First-principles data

## CeScNi2Ge2 (space group P-3m1)
r2SCAN results
quadrupole coupling size (Ni): 16.3 MHz
highest NQR line (Ni): 8.13 MHz
field gradient Vzz (Ge): 7.95 ×10²¹ V/m²
field gradient's asymmetry (Ge): 0.00
quadrupole coupling size (Ge): 37.7 MHz
highest NQR line (Ge): 6.28 MHz

## Fe7Pt (space group Im-3m, no. 229)
r2SCAN results
reflectance (450 nm): 51 %
reflectance (550 nm): 56 %
reflectance (633 nm): 57 %
reflectance (650 nm): 58 %